First-principles data

According to DFT (PBEsol), the band of the C-C stretch of CH3 bonded to C (mixed with the rock of CH3 bonded to C; the higher in wavenumber of 2 such; 2 modes per cell) at the reacting site after the step O-H* + Hf(NEtMe)4 → O-Hf(NEtMe)3* + HNEtMe on fully passivated Si(100)-2×1 with one OH on each dimer atom along one side of the row and one H on each along the other (1.2 nm² cell) (remark: not checked against measurements; the product may have lower forms; rough, from few k-points) has an IR intensity per cell summed over both in-plane directions of 7.1 km/mol.
At the DFT (PBEsol) level, the band of the bend of OH bonded to Si (mixed with the Si-O stretch of OH bonded to Si; motion of the slab's own bonds; the lower in wavenumber of 2 such; one mode per cell) at the reacting site before the step O-SiMe3* + [AlMe2(OiPr)]2 → O-Al2Me3(OiPr)2* + SiMe4 (earlier: SiMe3(NMe2) binds at O-H and loses NMe2 as HNMe2) on (101) surface of α-cristobalite SiO2 with 4.9 Q³ silanols/nm² (1.6 nm² cell) (remark: not checked against measurements) shows a per-cell infrared absorption intensity for light polarized normal to the surface of 9.8 km/mol.